Calculated properties

Within PBEsol ΔSCF on r²SCAN+rVV10 geometries, a Hf atom (in CH4Cl2HfN; bonded to N and 2 Cl, and to 2 O of the surface) of the adsorbed product of the step O-HfCl3* + MeNH2 → O-HfCl2(NHMe)* + HCl (earlier: HfCl4 binds at O-H and loses Cl as HCl) on α-cristobalite SiO2(101) with 4.9 Q³ silanols/nm² (adsorbed at an areal density of 0.61/nm²) (remark: not checked against measurements; the product may have lower forms; less sure for a transition metal in a compound) is found to have a core-level Hf 4f7/2 binding-energy shift (relative to Hf bonded to 4 Cl in gaseous HfCl4) of -1.42 eV.